DFT results

r2SCAN meta-GGA run on monoclinic AuAg8Pt2 in C2/m, monoclinic finished: ħω_p = 5.99 eV, rms electron group velocity at E_F = 8.69 ×10⁵ m/s, ρλ = 12.7 ×10⁻¹⁶ Ω m², lowest plasma frequency ω_p = 5.87 eV, ħω_p (max) = 6.05 eV, resistivity–mean free path product along the best axis = 12.1 ×10⁻¹⁶ Ω m²
r2SCAN meta-GGA run on monoclinic NiTi2Si2 in C2/m, monoclinic finished: ħω_p = 2.35 eV, rms electron group velocity at E_F = 2.04 ×10⁵ m/s, ρλ = 20.4 ×10⁻¹⁶ Ω m², lowest plasma frequency ω_p = 2.13 eV, ħω_p (max) = 2.62 eV, resistivity–mean free path product along the best axis = 17.4 ×10⁻¹⁶ Ω m²